Calculated properties

Crystal & Space group & Method & Remark & top zone-centre optical mode [1/cm] \\
\hline
Al$_5$P$_4$Sb & #8 & DFT (PBEsol) & without LO-TO splitting & 431 \\
In5P2As3 & C2 & DFT (r2SCAN) & without LO-TO splitting & 319 \\
Rh$_3$Sn & #221 & vdW-DF3-opt1 & without LO-TO splitting & 217 \\
Z-phase TaCrN & - & MACE-MPA-0 (machine-learned potential) & without LO-TO splitting & 407 \\